{"formula": "senarmontite (antimony(III) oxide)", "expt.": "Sb2O3 (phase not stated): cohesive energy 4.14 eV per atom (heats of formation)", "xc": "r2SCAN", "cohesive energy [eV atom⁻¹]": 4.13}
{"formula": "In", "sg": "I4/mmm", "expt.": "cohesive energy 58 kcal/mol, or 2.52 eV per atom (298 K)", "xc": "r2SCAN+rVV10", "cohesive energy [eV atom⁻¹]": 2.65}
{"formula": "Sn4As3", "sg": "R-3m", "xc": "r2SCAN", "cohesive energy [eV atom⁻¹]": 3.15}
{"formula": "MnO4Pb2", "sg": "P-421c, tetragonal", "xc": "r2SCAN", "cohesive energy [eV atom⁻¹]": 4.48}
{"formula": "chromium(II) orthosilicate (Cr2SiO4)", "sg": "Fddd, orthorhombic", "xc": "r2SCAN", "cohesive energy [eV atom⁻¹]": 5.63}
{"formula": "B1 rubidium bromide", "case": "geometry: r2SCAN-rVV10", "expt.": "cohesive energy 3.05 eV per atom", "xc": "AFQMC", "cohesive energy [eV atom⁻¹]": 3.14}
{"formula": "CrB-type scandium monosilicide", "xc": "r2SCAN", "cohesive energy [eV atom⁻¹]": 5.22}
{"formula": "C54 TiSi2", "sg": "Fddd", "xc": "r2SCAN+rVV10", "cohesive energy [eV atom⁻¹]": 5.41}
{"formula": "diiron arsenide (Fe2As)", "sg": "P4/nmm, tetragonal", "xc": "r2SCAN", "cohesive energy [eV atom⁻¹]": 4.09}
{"formula": "cubic cadmium indium sulfide", "xc": "r2SCAN+rVV10", "cohesive energy [eV atom⁻¹]": 3.52}
{"formula": "CeCo3B2", "sg": "P6/mmm", "xc": "r2SCAN", "cohesive energy [eV atom⁻¹]": 5.48}
{"formula": "tiemannite (mercuric selenide)", "expt.": "cohesive energy 80 kcal/mol", "xc": "r2SCAN", "cohesive energy [eV atom⁻¹]": 1.75}
{"formula": "Cs2ZnSn3Se8", "sg": "P212121", "xc": "r2SCAN+rVV10", "cohesive energy [eV atom⁻¹]": 3.32}
{"formula": "P2Se5", "sg": "P21/c", "xc": "r2SCAN", "cohesive energy [eV atom⁻¹]": 2.82}
{"formula": "indium(I) bromide (InBr)", "sg": "Cmcm, orthorhombic", "case": "geometry: r2SCAN-rVV10", "xc": "AFQMC", "cohesive energy [eV atom⁻¹]": 2.82}
{"formula": "Bi2Ga4O9", "sg": "Pbam, orthorhombic", "xc": "r2SCAN+rVV10", "cohesive energy [eV atom⁻¹]": 4.75}
{"formula": "Bi12O20Ti", "sg": "I23, cubic", "xc": "r2SCAN", "cohesive energy [eV atom⁻¹]": 4.15}
{"formula": "Gd5Si3", "sg": "P63/mcm, hexagonal", "xc": "r2SCAN+rVV10", "cohesive energy [eV atom⁻¹]": 5.23}
{"formula": "Br2Hg3Se2", "sg": "C2/m, monoclinic", "xc": "r2SCAN", "cohesive energy [eV atom⁻¹]": 1.75}
{"formula": "BaCuSeF", "sg": "P4/nmm", "xc": "r2SCAN+rVV10", "cohesive energy [eV atom⁻¹]": 4.76}
{"formula": "quicklime (CaO)", "expt.": "cohesive energy 5.505 eV per atom", "xc": "r2SCAN+rVV10", "cohesive energy [eV atom⁻¹]": 5.81}
{"formula": "tetragonal barium peroxide", "sg": "I4/mmm, tetragonal", "xc": "r2SCAN", "cohesive energy [eV atom⁻¹]": 4.66}
{"formula": "gold monoiodide (AuI)", "sg": "P42/ncm, tetragonal", "case": "geometry: r2SCAN-rVV10", "expt.": "cohesive energy 501 kJ/mol (heats of formation)", "xc": "AFQMC", "cohesive energy [eV atom⁻¹]": 2.53}
{"formula": "CsLu7Se11", "sg": "Cmce, orthorhombic", "xc": "r2SCAN+rVV10", "cohesive energy [eV atom⁻¹]": 5.38}
{"formula": "palladium hydride (PdH)", "sg": "Fm-3m, cubic", "expt.": "cohesive energy 3.29 eV per atom", "xc": "r2SCAN+rVV10", "cohesive energy [eV atom⁻¹]": 3.47}
{"formula": "β-strontium cyanamide", "sg": "R-3m, rhombohedral", "xc": "r2SCAN+rVV10", "cohesive energy [eV atom⁻¹]": 5.82}
{"formula": "barium zinc fluoride (BaZnF4)", "sg": "Cmc21, orthorhombic", "xc": "r2SCAN+rVV10", "cohesive energy [eV atom⁻¹]": 4.69}
{"formula": "cubic cadmium selenide", "sg": "F-43m, cubic", "expt.": "CdSe (P63mc): cohesive energy 484 kJ/mol, or 2.51 eV per atom (heats of formation)", "xc": "r2SCAN", "cohesive energy [eV atom⁻¹]": 2.56}
{"formula": "zinc tungstate (ZnWO4)", "sg": "P2/c, monoclinic", "case": "geometry optimized with r2SCAN", "xc": "RPA", "cohesive energy [eV atom⁻¹]": 5.31}
{"formula": "cubic potassium niobium oxide", "xc": "r2SCAN", "cohesive energy [eV atom⁻¹]": 5.93}
{"formula": "alpha-stannous oxide", "expt.": "cohesive energy 837.1 kJ/mol, or 4.338 eV per atom (atomisation enthalpy at 298 K)", "xc": "r2SCAN", "cohesive energy [eV atom⁻¹]": 4.38}
{"formula": "α-magnesium bismuthide", "xc": "r2SCAN", "cohesive energy [eV atom⁻¹]": 2.25}